an adatom of Cl on free-standing monolayer arsenene (buckled honeycomb) was studied in HSE06 hybrid DFT (remark: such sites, shapes and spins missed their lab check), where its out-of-plane height of Cl above the monolayer's outer atomic plane in the 0 charge state equals 2.09 Å, its Bader net charge on chlorine in charge state 0 equals -0.51 e, its μ_spin, net, at charge -1 equals 0.0 Bohr magnetons, its shortest Cl–As interatomic distance at charge -1 equals 2.87 Å, its out-of-plane height of Cl above the monolayer's outer atomic plane in the -1 charge state equals 2.06 Å and its Bader net charge on chlorine in charge state -1 equals -0.68 e.